beta-Ga2O3 (space group C2/m, #12), interstitial carbon atom, charge +3, spin 1/2, about Cs symmetry, nucleus: Ga with 4 O at 1.79 to 1.97 Å, 2.4 Å from the atom with the most spin, mean of 2 alike | r²SCAN on HSE06 geometries (remark: this charge is never the stable one) | quadrupole coupling eQVzz/h of ⁶⁹Ga 41.5 MHz | net spin on the atom (in its Voronoi cell) 0.010 electrons
GaN, interstitial titanium atom, charge +1, spin 3/2, about C3v symmetry, nucleus: Ga with 4 N at 1.94 to 1.95 Å, 5.63 Å from the atom with the most spin, mean of 3 alike | PBEsol on HSE06 geometries (remark: the ground state is unsure) | quadrupole coupling eQVzz/h of ⁶⁹Ga 2.58 MHz | net spin on the atom (in its Voronoi cell) 0.003 electrons
monoclinic InGaZnO4 (space group P2/m, #10), iridium substituting for gallium, Ga and Zn ordered in rows, charge +1, spin 1/2, about Cs symmetry, nucleus: Ga with 5 O at 1.85 to 2.20 Å, 3.43 Å from the atom with the most spin, mean of 2 alike | r²SCAN on HSE06 geometries | quadrupole coupling eQVzz/h of ⁶⁹Ga -13.5 MHz | net spin on the atom (in its Voronoi cell) 0.013 electrons